Calculated properties

crystal & space group & case & method & result \\
\hline
rhombohedral AlInO3 & R-3 & - & hybrid DFT (HSE06) & theoretical E_gap 4.4 eV \\
tetragonal AlGaIn2P4 & I-42m & - & DFT (r2SCAN) & formation energy -0.5 eV atom⁻¹ \\
cubic WNb3 & Fm-3m & - & DFT (r2SCAN) & theoretical density 11.07 g cm⁻³; energy relative to competing phases 9 meV atom⁻¹; cohesive energy (E_coh) 6.84 eV atom⁻¹; D(EF) 1.06 per eV per atom \\
tetragonal Ga2AgLiTe4 & I-42m & - & hybrid DFT (HSE06) & theoretical E_gap 1.1 eV \\
orthorhombic Zn5HgSe3S3 & Pmm2 & - & DFT (r2SCAN) & formation energy -0.8 eV atom⁻¹ \\
monoclinic V4Hf3O16 & C2 & NSP calculation & r2SCAN+U & theoretical density 6.51 g cm⁻³ \\
monoclinic Mo2Hf2C3 & C2/m & - & DFT (r2SCAN) & atomic volume 13 Å³/atom \\
monoclinic Al2CuNaTe4 & C2/m & - & DFT (r2SCAN) & optical dielectric constant calculated with r2SCAN 6.00 \\
trigonal CuSbTeS & P3m1 & - & r2SCAN with independent particles and HSE06's gap, at long wavelengths & static birefringence Δn (IPA) 0.827; independent-particle refractive index in the long-wavelength limit 4.51 \\
cubic CdBiBaKO6 & F-43m & - & r2SCAN+rVV10 & theoretical E_gap 0.0 eV \\
hexagonal Mo2SiP & P-6m2 & - & DFT (r2SCAN) & rigidity modulus 129 GPa; elastic modulus 323 GPa \\
monoclinic HgMg11As8 & C2 & temperature: 300 & Boltzmann equation in r2SCAN+rVV10 & BTE-calculated mean phonon thermal conductivity κph at room temperature using the r²SCAN functional 1.08 W/(m·K); r2SCAN+vdW average phonon linewidth-to-frequency ratio at room temperature 2.2 % \\
triclinic NH4Al6(C3H6ON5)F20·H2O & P1 & - & r2SCAN+rVV10 & net magnetic moment μ 0.0 μB/atom \\
rhombohedral GaBeAsTe & R3m & - & r2SCAN+rVV10 & net magnetic moment μ 0.0 μB/atom \\
CaSe2 & Pa-3 & (100) surface & DFT (r2SCAN) & VBM depth below vacuum 5.5 eV \\
BaLa2Se4 & I-42d & (100) surface & DFT (r2SCAN) & surface formation energy 0.6 J/m2 \\